DFT results

According to PBEsol+D3, a sheet of Bi3SbTe6 (space group Cm) (2 layers) has an electron affinity of 4.23 eV.
According to revPBE+D3, the (10-10) face of layered hexagonal aluminum nitride (11.5 Å film) has an electron affinity of 2.69 eV. In experiments on AlN (P63mc), the electron affinity is 1.9 eV.